DFT results

Q: What does HSE06 give for interstitial H in amorphous In-Ga-Zn-O with an In:Ga:Zn atomic ratio of 10:1:1 (mean over 10 sites with 3 In around the hydroxyl's O) (remark: a learned potential made the glass; not checked against measurements)?
A: The lowest single-hop barrier (charge +1, the proton moves to another O) is 0.72 eV.

Q: What does r²SCAN+rVV10 give for wurtzite GaN with B on 16.7% of the cation sites ((0001) film at 0% biaxial strain, one quasi-random Ga40B8N48 cell, uniform polarization reversal through the layered hexagonal structure) (remark: this method missed its lab check; real films switch at far lower fields)?
A: The intrinsic coercive field from the path's steepest slope (forward) is 37.9 MV/cm and the intrinsic coercive field from the path's steepest slope (backward) is 36.5 MV/cm.

Q: What does RPBE give for interstitial O at the asymmetric 31° grain boundary (-5 -3 4)/(-3 2 1) in θ-CuAl2 (site ranked 80 of 88 from the most stable by a learned potential, 0.91 solute atoms per nm²) (remark: not checked against measurements)?
A: The segregation energy from its most stable site in bulk CuAl2 (negative if bound) is 1.47 eV.

Task: estimate the PBE0-D3(BJ)//ωB97X-D3(BJ) result for the F⁻ + C<sub>2</sub>F⁺ ion-pair channel of gas-phase C<sub>2</sub>F<sub>2</sub> under electron impact (parent molecule: difluoroacetylene) (remark: not checked against measurements).
Answer: thermochemical threshold energy at 0 K 13.22 eV

Task: estimate the rev-vdW-DF2 result for cyclo-C(CH<sub>2</sub>CH<sub>3</sub>)CH<sub>2</sub>CHCHCHCH_ads at the Mo(111) surface (remark: this method missed its lab check).
Answer: formation energy (against CH4(g) and H2(g)) 5.41 eV

Q: What does r²SCAN+rVV10 give for GaMe3 adsorbed on bare monoclinic ZrO2(-111) (coverage 0.75 per nm², intact)?
A: The net Bader charge on the adsorbate is -0.04 e and the vacuum level shift on adsorption is -0.11 eV.

Task: estimate the transition-state theory on r²SCAN+rVV10 (no better than guessing on published processes) result for the initial uptake of bis(ethylcyclopentadienyl)ruthenium after the inhibitor N,N-dimethylaniline (100 Pa; a full layer wherever it stays) on bare Ru(0001) versus amorphous Si3N4 with 4.3 NH2 and 4.3 NH per nm² (precursor at 10 Pa) (remark: this method missed its lab check on sticking probabilities; first steps on ideal surfaces, not a film's selectivity; one patch of a glass that a learned potential made; the slab has a lower form; this approach missed its lab check on selectivity; uptake on Ru(0001) is rough; uptake on Si3N4 is rough).
Answer: log10 of the uptake rate on Ru(0001) over that on Si3N4 (150 °C) 12.9, log10 of the uptake rate on Ru(0001) over that on Si3N4 (250 °C) 10.4 and log10 of the uptake rate on Ru(0001) over that on Si3N4 (350 °C) 8.7

Q: What does PBE0-D3(BJ) give for the gas-phase reaction AlH2(SiH3) → AlH + SiH4 (remark: not checked against measurements)?
A: The activation enthalpy at 298 K (one step) is 168.0 kJ/mol and the activation entropy at 298 K and 1 bar (one step) is -19 J/(mol K).